crystal & symmetry & system & functional & remark & result \\
\hline
tetragonal LaTiPt$_2$Zn & I$\bar{4}$m2 & - & PBEsol & - & wavenumber of the lowest-lying optical phonon at the Brillouin zone centre (negative if imaginary) 79.19 1/cm \\
monoclinic Y$_3$Ru$_3$Zn$_8$ & C2/m & Va$_{\mathrm{Y}}$ (q = 0) (12-fold site), 28-atom supercell, elemental reference states & r²SCAN & - & formation energy 3.09 eV \\
PtNiCu3 & Imm2 & (110) surface, 6.3 Å film & HSE06 & - & calculated energy gap 0.00 eV \\
tetragonal Cu$_2$P(101) surface & P4/nmm & 12.2-Å-thick slab & r²SCAN & - & electron work function 4.56 eV \\
orthorhombic TaPt$_2$Ni(100) surface & Pmmn & 6.6-Å-thick slab & r²SCAN & - & specific surface energy 2.17 J/m2 \\
monoclinic Cd$_2$SnBr$_6$ & C2/m & In$_{\mathrm{Cd}}$, sublattice concentration 1/8 & HSE06+D3(BJ) & - & energy of substitution 1.04 eV \\
MnFe2Si & Fm-3m & - & PBEsol+DMFT & - & long-time d-shell moment in the paramagnet (maximum over sites) 2.661 Bohr magnetons; largest instantaneous d-shell magnetic moment 3.007 Bohr magnetons \\
tetragonal V$_5$Se$_4$ & I4/m & Au$_{\mathrm{V}}$ (12-fold site), sublattice concentration 1/15 & HSE06 & - & energy of substitution 3.19 eV \\
Ca2RhN2 & I4/mmm & neutral Ca vacancy, 25-atom cell, from the pure elements & r²SCAN & - & formation energy 4.67 eV \\
monoclinic TlNbOF$_4$ & C2 & Ge$_{\mathrm{Nb}}$, sublattice concentration 1/4 & HSE06 & doubtful: it includes the strain energy of another functional's geometry & energy of substitution 6.54 eV \\
monoclinic Au$_3$Ag$_4$In$_2$ & C2/m & - & r²SCAN & - & minimum interatomic distance 2.878 Å \\
L10 VRh & - & Ni$_{\mathrm{Rh}}$, sublattice concentration 1/16 & BEEF-vdW & - & density of electronic states g(E) within roughly 0.4 eV on either side of the Fermi level 1.105 states/eV per atom \\
RhPtNiAl3 & P4mm & neutral N interstitial, 24-atom cell, from the pure elements & WC & doubtful: it includes the strain energy of another functional's geometry & formation energy 0.56 eV \\
BaGaGe & P-6m2 & - & r²SCAN & - & ρ$_{calc}$ 5.576 g/cm³; ⟨d$_{NN}$⟩ 2.861 Å \\
SnSi9 & Cm & In substituting for Si (site 4 of 5), 1 in 45 & r²SCAN & - & cell parameter a 6.829 Å; b-axis lattice constant 19.71 Å; c 3.931 Å; average of the 4 shortest interatomic distances from the doping site 2.584 Å; relative change in mean atomic volume 1.025 % \\
monoclinic TaSnSSe$_3$ & Pm & ultrathin sheet, 4 layers thick & HSE06+D3(BJ) & - & calculated energy gap 0.00 eV \\